Within ωB97M-V/SMD//B3LYP-D4, H₃O⁺-mediated Si–C bond hydrolysis in Si(OH)₃–CH₃ (low-k SiCOH cluster model) in aqueous solution (1 further explicit water, etchant at 1 mol/L, dissociative path) (remark: this method missed its lab check; no saddle was found, so a constrained structure stands in for it; with so few waters the separated reactants lie too high, so the etchant seems too reactive) is found to have an electronic energy of the third TS with respect to the isolated reactants, Si-O bond forming coupled with H transfer of 111.2 kJ mol⁻¹.